First-principles data

| compound | space group | system | theory | calculated band gap Eg [eV] |
|---|---|---|---|---|
| PtAgCu₂ | P4/mmm, tetragonal | - | LDA | 0.00 |
| SrMgZnN2 | P2/m | 1 + 1 superlattice | HSE06@PBE | 2.14 |
| Fe2Co3Ni3 | P-4m2 | - | r2SCAN+rVV10 | 0.00 |
| HfSnGeSiO₈ | Cmm2, orthorhombic | 1 + 1 superlattice | r2SCAN | 2.88 |